DFT results

r²SCAN+rVV10 with HSE06 band edges gives the rhombohedral TiNb3O6(11-20)/cubic Si(111) interface, lattice match 2 a ΔEv (TiNb3O6 relative to Si) of -0.342 eV and a ΔEc (TiNb3O6 relative to Si) of -0.109 eV.
r²SCAN+rVV10 with HSE06 band edges gives P4/ncc Sr3SiO5(100) on Cmc21 Gd3GaO6(110) (remark: 4f levels left out) a ΔEv (Sr3SiO5 relative to Gd3GaO6) of 1.72 eV and a ΔEc (Sr3SiO5 relative to Gd3GaO6) of 2.00 eV.